We ran r2SCAN+rVV10 on CuSbS3 (Cc, monoclinic) and found that its modulus of rigidity is 19 GPa and its Young modulus is 46 GPa.

We ran r2SCAN+rVV10 on MnMg4Te4Se (I-4, tetragonal) and found that its modulus of rigidity is 14 GPa and its Young modulus is 37 GPa.

When GaNbO4 (I41md) is calculated with r2SCAN+U, the modulus of rigidity is 97 GPa and the Young modulus is 255 GPa.

When ordered GaTe0.5Se0.5 (P-6m2, hexagonal) is calculated with r2SCAN+rVV10, the modulus of rigidity is 19 GPa and the Young modulus is 46 GPa.

We ran r2SCAN on CuInSnSe4 (copper indium tin selenide) (I-4, tetragonal) and found that its modulus of rigidity is 18 GPa and its Young modulus is 46 GPa.

We ran r2SCAN on Cu4Au3Al (Immm) and found that its modulus of rigidity is 45 GPa and its Young modulus is 123 GPa.

When La2SnO (lanthanum tin oxide) (P4/nmm, tetragonal) is calculated with r2SCAN, the modulus of rigidity is 31 GPa and the Young modulus is 81 GPa.

When PtCuSbS3 (P2_12_12_1, orthorhombic) is calculated with r2SCAN+rVV10, the modulus of rigidity is 29 GPa and the Young modulus is 77 GPa.

When CaTi4O9 (calcium titanium oxide) (P4/n, tetragonal) is calculated with r2SCAN, the modulus of rigidity is 45 GPa and the Young modulus is 100 GPa.

We ran r2SCAN+rVV10 on TcAlSi (I4mm) and found that its modulus of rigidity is 171 GPa and its Young modulus is 402 GPa.

We ran r2SCAN on Zr4C3N (R-3m, rhombohedral) and found that its modulus of rigidity is 181 GPa and its Young modulus is 433 GPa.

When MnGe2Se4 (R-3m, rhombohedral) is calculated with r2SCAN, the modulus of rigidity is 18 GPa and the Young modulus is 46 GPa.

We ran r2SCAN on Sc2OsPb (Fm-3m) and found that its modulus of rigidity is 31 GPa and its Young modulus is 85 GPa.

We ran r2SCAN on BiScS3 (bismuth scandium sulfide) (R3c, rhombohedral) and found that its modulus of rigidity is 26 GPa and its Young modulus is 69 GPa.

When ZrSeS (P2_1/m, monoclinic) is calculated with r2SCAN+rVV10, the modulus of rigidity is 24 GPa and the Young modulus is 58 GPa.

When Zr5Te4 (zirconium telluride) (I4/m, tetragonal) is calculated with r2SCAN, the modulus of rigidity is 35 GPa and the Young modulus is 90 GPa.